Calculated properties

When the dissociative (e,2e) reaction of gas-phase TeBr leading to Br⁺ and atomic Te is calculated with CCSD(T)//ωB97X-D3(BJ) (remark: not checked against measurements), the 0 K thermochemical threshold energy is 13.80 eV.

We ran scalar-relativistic r2SCAN on an isolated neutral B–Sb atom pair (lowest of the calculated electronic states) and found that its E(next) − E(lowest) for the electron configurations found at R = 0.125 Å is 0.54 eV, its E(next) − E(lowest) for the electron configurations found at R = 1.6 Å is 0.51 eV, its E(next) − E(lowest) for the electron configurations found at R = 1.8 Å is 0.30 eV and its E(next) − E(lowest) for the electron configurations found at R = 2 Å is 0.84 eV.

We ran ωB97X-D3(BJ) on MoO2Br2 + CH3 → MoO2Br + CH3Br (abstraction, gas phase) and found that its Hirshfeld charge of Mo in the first product is 0.83 e, its r_C–Br (new bond in product 2) is 1.93 Å, its MBO of the newly formed C–Br bond in product 2 is 1.00 and its Hirshfeld charge of the carbon atom in the second product is -0.10 e.

When an O atom (bonded to 2 In, 1 Ga and 1 Zn; 3.40 Å from the defect) at interstitial H (charge +1; as a hydroxyl; nearest metals Ga at 2.3 Å, In at 2.8 Å, In at 2.9 Å, In at 3.2 Å and In at 3.3 Å) in low-density amorphous structure of InGaZnO4 at 5.53 grams per cubic centimetre is calculated with r2SCAN meta-GGA (remark: such values missed their lab check; a learned potential made the glass), the nuclear quadrupole coupling constant C_Q of ¹⁷O is 3.87 MHz and the asymmetry parameter η of the electric field gradient tensor is 0.17.

We ran scalar-relativistic r2SCAN on an isolated pair of neutral N and Mg atoms (lowest electronic state found, positive if the Mg end is positive) and found that its electric dipole moment at an internuclear distance of 1.3 Å is 5.43 D, its electric dipole moment at an internuclear distance of 1.4 Å is 2.76 D, its electric dipole moment at an internuclear distance of 1.5 Å is 3.22 D, its electric dipole moment at an internuclear distance of 1.6 Å is 3.59 D, its electric dipole moment at an internuclear distance of 1.8 Å is 4.11 D and its electric dipole moment at an internuclear distance of 2 Å is 2.26 D.

When an O atom (bonded to 2 Ga and 1 Zn; 3.11 Å from the defect) at an O vacancy (charge 0; the missing O was bonded to 3 Ga; nearest metals Ga at 1.6 Å, Ga at 1.6 Å, Ga at 2.4 Å, Ga at 3.2 Å and Zn at 3.4 Å) in amorphous indium gallium zinc oxide with an atomic ratio of In:Ga:Zn = 1:2:1 is calculated with HSE06 on r2SCAN geometries (remark: such values missed their lab check; a learned potential made the glass), the nuclear quadrupole coupling constant C_Q of ¹⁷O is 5.61 MHz.

We ran harmonic transition-state theory on optB88-vdW//rev-vdW-DF2 on the reaction SiH2SiH2* → 2 SiH2* on Si-terminated hexagonal MoSi2(10-11) (remark: the same calculation in rev-vdW-DF2 missed its lab check on barriers; the saddle has no imaginary mode on a rigid slab) and found that its 200 °C forward rate constant, log10(k/s⁻¹) is 8.3, its 300 °C forward rate constant, log10(k/s⁻¹) is 9.2, its 400 °C forward rate constant, log10(k/s⁻¹) is 9.8 and its log10(k_rev/s⁻¹) at 300 °C, per site at unit coverages is 6.7.

We ran PBE0-D3(BJ) on the gas-phase reaction Mo(NEtMe)6 + H2O → Mo(NEtMe)5(OH) + HNEtMe (remark: not checked against measurements; the barrier from the reactants' complex may be much higher) and found that its Δ‡H (one step, 298 K, from separated reactants) is 190.4 kJ mol⁻¹ and its ΔS^‡ of the elementary step at 298 K and 1 bar, vs. separated reactants is -188 J/(mol K).

We ran HSE06-D3(BJ)//r2SCAN+rVV10 on the reaction SbCl3(g) → SbCl2* + Cl* (dissociative adsorption) at two neighbouring rebonded atoms at a step's foot (bare Si and bare Si) on stepped Si(001)-(2×1) with rebonded SB steps, H-terminated except at the reaction site (4.73 nm² simulation cell) (remark: not checked against measurements) and found that its product energy referenced to the separated reactants is -3.39 eV.

We ran HSE06 on r2SCAN geometries on substitutional N on the O site at a pure-screw threading dislocation (b = c) in hexagonal O1 Zn1 (No. 186) (screw dislocation, b = [0001], line parallel to b, lowest-energy core configuration found, 1 defect per 10.4 Å of dislocation length) (remark: not checked against measurements) and found that its thermodynamically stable defect charge state at the core, midgap Fermi level is 2 e, its ground-state charge of the defect in bulk material away from the dislocation, EF at the middle of the band gap is 0.00 e, its charge transition level ε(+2/+1) at the dislocation core, relative to the bulk VBM is 1.38 eV, its charge transition level ε(+1/-1) at the dislocation core, relative to the bulk VBM is 1.92 eV, its (+1/0) transition level above the bulk valence band maximum for the defect in bulk material is 0.01 eV and its (0/-1) transition level above the bulk valence band maximum for the defect in bulk material is 1.38 eV.

We ran LAK on cubic Cu1 Pt7 (No. 225) (DFT-r2SCAN optimised crystal structure) and found that its ρ₀λ product (constant mean free path approximation) is 5.12 ×10⁻¹⁶ Ω m².

When an O atom (bonded to 4 Zn; 2.81 Å from the defect) at an O vacancy (charge 0; the missing O was bonded to 1 In and 3 Zn; nearest metals Zn at 1.7 Å, In at 1.9 Å, Zn at 1.9 Å, Zn at 2.2 Å and Zn at 3.0 Å) in amorphous In-Zn oxide (In:Zn = 1:3) is calculated with HSE06 on r2SCAN geometries (remark: such values missed their lab check; a learned potential made the glass; it may ionize in a larger cell), the nuclear quadrupole coupling constant C_Q of ¹⁷O is 2.44 MHz.

We ran r2SCAN meta-GGA on an O atom (bonded to 2 In and 2 Zn at 1.96 to 2.18 Å) in amorphous indium gallium zinc oxide with an atomic ratio of In:Ga:Zn = 2:1:1 (quenched sample no. 4, free of defects) (remark: such values missed their lab check; a learned potential made the glass) and found that its nuclear quadrupole coupling constant C_Q of ¹⁷O is 1.72 MHz and its asymmetry parameter η of the electric field gradient tensor is 0.50.

When BiI3 in solid form (layered crystal, R-3, 2 formula units in the primitive cell) is calculated with rev-vdW-DF2, the density is 5.630 g cm⁻³, the lattice constant a is 7.592 Å, the lattice constant c is 20.908 Å and the lowest non-acoustic phonon frequency at the Gamma point is 31 1/cm.

When [Cr(C4H4O6)(H2O)4]⁺ in aqueous solution (octahedral, quartet, ligand bound by 1 alcohol O and 1 carboxyl O, protonated at alcohol O and carboxyl O; ligand, in any protonation state: L-tartrate) is calculated with B3LYP-D4/C-PCM with 12 explicit outer waters, the mean bond length from Cr to the ligand's alcohol O is 1.918 Å, the ⟨r(Cr–O_carboxyl)⟩ is 1.961 Å, the ⟨r(Cr–OH2)⟩ is 2.022 Å, the number of hydrogen bonds accepted from the solute by outer-shell water molecules is 7 and the number of H-bonds accepted by the solute from the outer waters is 4.

When the appearance of O⁺ from gaseous CrO2Cl(NH2) under electron impact (co-products: CrOCl(NH2) + 2 e⁻) is calculated with PBE0-D3(BJ)//ωB97X-D3(BJ) (remark: not checked against measurements; the double hybrid and the other functionals disagree), the 0 K thermochemical threshold energy is 17.90 eV.